DFT results

Calculations on the reaction CH3C(C)CH2* + O* → CH3C(C)CH* + OH* on the Mo(110) surface with optB88-vdW//rev-vdW-DF2 (remark: not checked against measurements) yield a surface reaction energy ΔE, each adsorbate in its own cell of 0.66 eV.
With optB88-vdW//rev-vdW-DF2, we obtain for the dissociation of adsorbed NH3 into adsorbed NH2 and H on O-precovered Ru(10-15) (8.9 O atoms per nm²) (1.35 nm² cell) (remark: not checked against measurements; the layer rearranges into a higher form than its reference, and a lower one may exist; the search may have missed a lower arrangement of the layer) a surface reaction energy ΔE, each adsorbate in its own cell of 0.66 eV.